Simulation summary

MgBe2(PO4)2 (R3) by HSE06 -> theoretical least direct gap 7.65 eV, density 2.75 g/cm³, energy above competing phases 32 meV/atom
Ta3Pd5Te2 (Amm2), (001) face by r2SCAN (remark: on the second side of (001), next to Te) -> barrier to splitting gaseous H2S in r2SCAN 1.57 eV, barrier to splitting adsorbed H2S in r2SCAN 1.67 eV, transition-state energy for splitting H2S in r2SCAN 1.57 eV, energy of H2S's fragments side by side in r2SCAN 1.41 eV
MoPt5Si (P4/mmm), (113) face by r2SCAN -> work function 5.20 eV
Fe(NO3)2 (P21/c), (10-1) face by r2SCAN+U+rVV10 -> surface energy 0.39 J/m2
Y3Pd2 (P4/mbm), (211) surface by r2SCAN -> surface energy 1.13 J/m2
SrY3Si4 (Pmmn) by r2SCAN+rVV10 -> density 4.24 g/cm³, cohesive energy 5.09 eV/atom, states at Fermi level 0.448 per eV per atom
Ba2InVO6 (Fm-3m) by r2SCAN -> density 6.67 g/cm³, energy above competing phases 108 meV/atom, cohesive energy 5.52 eV/atom
La3Cu3As4 (I-43d) by r2SCAN+rVV10 -> volume 20.7 Å³/atom